{"formula": "amorphous SiO2 (4.1 OH/nm²)", "case": "etch step (*O)SiF3 + HF(g) + H2O(g) → *OH + H2O(g) + SiF4(g) (HF breaking the last Si-O back bond, with H2O as the proton's relay; once the site has reacted with 2 HF), at a site where one Si atom starts bonded to F at 1.57, F at 1.57, F at 1.57, O at 1.59 Å, 1.45 nm² cell", "xc": "transition-state theory on ωB97M-V//r²SCAN+rVV10", "remark": "r2SCAN+rVV10 missed its lab check on barriers; one patch of a glass that a learned potential made; one site of one small amorphous model; the products lie above the transition state; the surface is metastable, as it has a lower form", "log10 of the rate constant of crossing the barrier in s⁻¹ (from the adsorbed state, 25 °C)": 4.0, "log10 of the rate constant of crossing the barrier in s⁻¹ (from the adsorbed state, 250 °C)": 7.8, "log10 of the rate constant of crossing the barrier in s⁻¹ (from the adsorbed state, 600 °C)": 9.9}
{"formula": "free-standing Hf0.5Zr0.5O2 slab (parent phase: polar orthorhombic Pca21, orientation: (011), cation layers: 8)", "case": "polar axis c, Hf and Zr in alternate planes, 1×2 cell, with 1 × (F⁻ added on the positive face and O replaced by F on the negative face) per 75 Å² cell", "xc": "PBEsol on r²SCAN+rVV10 geometries", "remark": "not checked against measurements; includes the effect of the field from its faces' net charge", "excess energy per surface area (mean of both faces, relative to the crystal and free HF and H2O at 0 K) [J/m²]": 1.199, "energy relative to the bulk monoclinic (P21/c) phase and free HF and H2O at 0 K [meV per cation]": 405.8}
{"formula": "Y-doped polar orthorhombic ZrO2 (Pca2₁) with Y on 12.5% of cation sites, compensating vacancies on 3.12% of O sites, and the dopants filling adjacent cation planes normal to b in turn", "case": "stress-free, Zr28Y4O62 cell, single domain, axis 1 the long one and 3 along the polarization as counted from fluorite", "xc": "hybrid DFT (HSE06)", "remark": "not checked against measurements; the polar phase is strongly distorted", "elastic constant C44 [GPa]": 71, "elastic constant C55 [GPa]": 56, "elastic constant C66 [GPa]": 87}
{"formula": "Mo", "sg": "Im-3m", "case": "free-standing 2.11 nm diameter [111] nanowire, 61 atoms per repeat", "xc": "PBEsol on rescaled r²SCAN geometries", "density of states at the Fermi level [states/(eV atom)]": 0.730}